Simulation summary

Calculations on monoclinic FeGa2(PO4)3 in C2 with r2SCAN+U and HSE06 (remark: signs depend on the cell's orientation) yield a piezoelectric strain coefficient (d34) of 1.0 pC/N and a piezoelectric strain coefficient (d36) of -0.7 pC/N.